First-principles data

Q: What does r²SCAN give for Zn2AgMgBa2 (Ibam)?
A: The mean atomic volume is 30.0 A^3/atom.

Q: What does r²SCAN give for YHf2Ga4 (I4/mmm)?
A: The unscreened plasma energy of the conduction electrons is 4.16 eV, the minimum Drude plasma frequency over polarization directions is 3.61 eV, the ħω of the lowest plasmon is 14.85 eV, the solar absorptance at zero transmittance is 46 %, the visible light transmittance of a 10 nm film is 27 % and the spectral width of the indefinite-permittivity range is 0.00 eV.